First-principles data

| Formula | Symmetry | Theory | Result |
|---|---|---|---|
| Nb2VW | P4/mmm | r²SCAN | magnitude of C_Q(V) 0.791 MHz; max. NQR freq. (V) 0.169 MHz; electric field gradient V_zz at W -3.83 ×10²¹ V/m²; W quadrupolar asymmetry parameter η_Q 0.65 |
| Zr2Ti3Bi2 | C2/m | r²SCAN | 46 component of the elastic stiffness tensor in Voigt notation 6.1 GPa |
| Ag3Cu2Pd3 | Immm, orthorhombic | r²SCAN | CIELAB lightness L* 81; colour parameter a* 1; CIELAB b* 5; chroma C* 5 |
| IrTi8V2 | C2/m, monoclinic | r²SCAN | absolute value of the spin moment μ_S at the V site (SOC included) 1.82 μB |
| Pd2PtTi3 | P4/mmm, tetragonal | r²SCAN | enthalpy of formation -0.7 eV per atom |
| CLiNaO3 | P1, triclinic | r2SCAN shifted to the HSE06 gap | 589 nm index of refraction with vibration direction approximately normal to (100) 1.43; index of refraction at 589 nm for light polarized 24° from the c-axis 1.58; RI at 589 nm (vibration direction 54° from b) 1.58 |
| Ca2InNi4Sn3 | P-4m2, tetragonal | r²SCAN | plasma frequency 4.50 eV; √⟨v_F²⟩ 5.05 ×10⁵ m/s; electrical resistivity times electron MFP 12.7 ×10⁻¹⁶ Ω m²; minimum plasma energy ħω_p 3.71 eV; max. plasma freq. 4.84 eV; best-axis ρλ 10.6 ×10⁻¹⁶ Ω m² |
| MgRh3Sb3V2 | Cc, monoclinic | r²SCAN | average Bader volume of Mg 5.8 Å^3; average Bader volume of V 11.6 Å^3; average Bader volume of Rh 21.6 Å^3; average Bader volume of Sb 24.6 Å^3 |
| Bi6O16TiV2 | C2, monoclinic | r²SCAN | V 3d PDOS per atom integrated over occupied states 3.0; barycentre of the filled part of the V 3d band referenced to the valence band edge E_v -3.46 eV; O 2p PDOS per atom integrated over occupied states 4.9; barycentre of the filled part of the O 2p band referenced to the valence band edge E_v -2.44 eV |
| CoNi9V2 | P4/mmm, tetragonal | r²SCAN | V–Ni nearest-neighbor distance 2.41 Å; nearest-neighbour Ni–Ni distance 2.46 Å; Co–Ni nearest-neighbor distance 2.49 Å |
| AlCu4Zr5 | P4/mmm, tetragonal | r²SCAN | Zr–Cu nearest-neighbor distance 2.78 Å; Zr–Al nearest-neighbor distance 2.97 Å |
| Cu3Pt4Sb | I4/mmm, tetragonal | r²SCAN | plasma frequency 6.19 eV; √⟨v_F²⟩ 8.25 ×10⁵ m/s; electrical resistivity times electron MFP 11.1 ×10⁻¹⁶ Ω m²; minimum plasma energy ħω_p 5.67 eV; max. plasma freq. 7.13 eV; best-axis ρλ 8.67 ×10⁻¹⁶ Ω m² |
| CeLi3Se3 | R-3, rhombohedral | r2SCAN shifted to the HSE06 gap | real part of the refractive index at 589 nm with the electric field perpendicular to c 2.04; n (E ∥ c, λ = 589 nm) 2.06 |
| Sr5N2Se2 | C2/m | r2SCAN+rVV10 | energy offset between the first and second valence bands 0.09 eV |
| CaPbSe2 | P4/mmm, tetragonal | r2SCAN+rVV10 | Pb 6s PDOS per atom integrated over occupied states 1.9; barycentre of the filled part of the Pb 6s band referenced to the valence band edge E_v -7.49 eV; Pb 6p PDOS per atom integrated over occupied states 1.7; Se 4p PDOS per atom integrated over occupied states 5.0; barycentre of the filled part of the Se 4p band referenced to the valence band edge E_v -2.61 eV |
| AgBi2CuO2S2 | P-4m2, tetragonal | r²SCAN | in-plane (ab) hole effective mass 0.65 m_e; hole effective mass along the c axis 2.0 m_e |